First-principles data

Formula & Space group & Case & Theory & Remark & Density of states within about 0.2 eV of the Fermi level [states/eV per atom] \\
\hline
Ba2MgAu & R3m & (11-20) surface, 4.7 Å film & r2SCAN+SOC & doubtful & 0.853 \\
CsRu$_2$As$_2$ & No. 139 & - & r2SCAN & - & 0.640 \\